Simulation summary

Q: What does HSE06 hybrid DFT give for the (101) surface of tetragonal Al3 Co2 Zn1 (P4/mmm) (8.2 Å thick)?
A: The net spin moment is 0.39 μ_B/atom.

Task: estimate the HSE06 hybrid DFT result for the (10-10) surface of trigonal Co3 Fe2 Ge1 (P-3m1) (10.3 Å thick).
Answer: net spin moment 1.85 μ_B/atom

Task: estimate the HSE06 hybrid DFT result for a (111)-oriented film of B1 Cr2 Pt6 (around 14 Å in thickness, indices relative to the ordered structure's axes, outermost Cr exchanged for V).
Answer: net spin moment 0.68 μ_B/atom

Q: What does DFT (PBEsol) give for cubic I6 Mn1 Rb2 (Fm-3m)?
A: The net spin moment is 0.34 μ_B/atom.

Q: What does BEEF-vdW give for the (110) surface of tetragonal Co4 Fe1 (I4/m) (13.2 Å thick)?
A: The net spin moment is 1.93 μ_B/atom.

Q: What does DFT (PBEsol) give for the (10-10) surface of Fe3Al2Si (P63/mmc) (8.3 Å film)?
A: The net spin moment is 0.78 μ_B/atom.

Q: What does HISS give for a (110) film of EuIn4 (about 9 Å thick, with Tl for the outermost In)?
A: The net spin moment is 1.42 μ_B/atom.

Task: estimate the r2SCAN meta-GGA result for orthorhombic Fe2 Ni1 Pt6 (Fmmm).
Answer: net spin moment 1.09 μ_B/atom

Task: estimate the DFT (PBEsol) result for orthorhombic Mn1 Sc1 Si1 (Pnma).
Answer: net spin moment 0.43 μ_B/atom

Q: What does r2SCAN meta-GGA give for the (001) surface of monoclinic Ba2 Cu1 O8 P2 (C2/m) (19.8 Å thick) (remark: not the ground state)?
A: The net spin moment is 0.08 μ_B/atom.

Q: What does DFT (PBEsol) give for the (11-20) surface of trigonal Fe1 I1 O6 Rb1 (P312) (10.1 Å thick)?
A: The net spin moment is 0.33 μ_B/atom.

Task: estimate the HLE17 result for the (001) surface of tetragonal Mn1 Pd4 (I4/m) (5.9 Å thick) (remark: not the ground state).
Answer: net spin moment 1.02 μ_B/atom